{"compound": "wurtzite aluminium nitride", "space_group": "P6_3mc", "system": "scandium-vacancy pair (Sc_Al–V_Al), charge -2, spin 1/2, about C1 symmetry, nucleus: N with 4 Al at 1.88 to 1.90 Å, 2.89 Å from the atom with the most spin", "method": "r2SCAN on HSE06 geometries", "remark": "in a test radical the isotropic part was over 25% off the all-electron value", "isotropic ¹⁴N hyperfine coupling a [MHz]": 4.58, "axial ¹⁴N hyperfine coupling b (A∥ = a + 2b) [MHz]": 2.04}
{"compound": "wurtzite gallium mononitride", "space_group": "P6_3mc", "system": "rhodium interstitial (Rh_i), charge +2, spin 1/2, about Cs symmetry, nucleus: N with 4 Ga at 1.95 to 2.02 Å and 1 Rh at 2.41 Å, 2.41 Å from the atom with the most spin", "method": "DD-PBE0 on HSE06 geometries", "isotropic ¹⁴N hyperfine coupling a [MHz]": 44.4, "axial ¹⁴N hyperfine coupling b (A∥ = a + 2b) [MHz]": 6.88, "quadrupole coupling eQVzz/h of ¹⁴N [MHz]": -0.70, "net spin on the atom (in its Voronoi cell) [electrons]": 0.139}
{"compound": "boron nitride", "space_group": "F-43m", "system": "antisite boron on the nitrogen sublattice (B_N), charge 0, spin 1, about Cs symmetry, nucleus: N with 4 B at 1.55 to 1.58 Å, 2.6 Å from the atom with the most spin, mean of 2 alike", "method": "HSE06 hybrid DFT", "remark": "the ground state is unsure", "isotropic ¹⁴N hyperfine coupling a [MHz]": 3.99, "axial ¹⁴N hyperfine coupling b (A∥ = a + 2b) [MHz]": 1.49, "quadrupole coupling eQVzz/h of ¹⁴N [MHz]": -0.25, "field-gradient asymmetry η": 0.54, "net spin on the atom (in its Voronoi cell) [electrons]": 0.046, "net s spin on the atom (in its PAW sphere) [electrons]": 0.003}
{"compound": "beta-Si3N4", "space_group": "P63/m", "system": "Mg on Si's site next to P on Si's site, charge 0, spin 1/2, about C1 symmetry, nucleus: N with 3 Si at 1.73 to 1.75 Å, 2.75 Å from the atom with the most spin", "method": "HSE06 hybrid DFT", "isotropic ¹⁴N hyperfine coupling a [MHz]": 2.78, "axial ¹⁴N hyperfine coupling b (A∥ = a + 2b) [MHz]": 1.71, "quadrupole coupling eQVzz/h of ¹⁴N [MHz]": -2.32, "field-gradient asymmetry η": 0.13, "net spin on the atom (in its Voronoi cell) [electrons]": 0.027, "net s spin on the atom (in its PAW sphere) [electrons]": 0.001}
{"compound": "A-type lanthanum sesquioxide", "system": "nitrogen-vacancy pair (N_O–V_O), charge 0, spin 1/2, on the O site with 6 La at a mean 2.73 Å and the O site with 4 La at a mean 2.39 Å, about Cs symmetry, nucleus: N with 4 La at 2.33 to 2.41 Å, part of the defect, 4.62 Å from the atom with the most spin", "method": "HSE06 hybrid DFT", "isotropic ¹⁴N hyperfine coupling a [MHz]": 0.86, "axial ¹⁴N hyperfine coupling b (A∥ = a + 2b) [MHz]": 0.33, "quadrupole coupling eQVzz/h of ¹⁴N [MHz]": 0.83, "field-gradient asymmetry η": 0.30, "net spin on the atom (in its Voronoi cell) [electrons]": 0.026, "net p spin on the atom (in its PAW sphere) [electrons]": 0.001}
{"compound": "quartz-type germanium(IV) oxide", "system": "nitrogen-yttrium pair (N_O–Y_Ge), charge +1, spin 1/2, about C1 symmetry, nucleus: N with 1 O at 1.33 Å, 1 Ge at 1.89 Å and 1 Y at 2.37 Å, part of the defect and with the most spin", "method": "r2SCAN on HSE06 geometries", "remark": "a lower, rearranged state exists; in a test radical the isotropic part was over 25% off the all-electron value", "isotropic ¹⁴N hyperfine coupling a [MHz]": 48.1, "axial ¹⁴N hyperfine coupling b (A∥ = a + 2b) [MHz]": 36.0}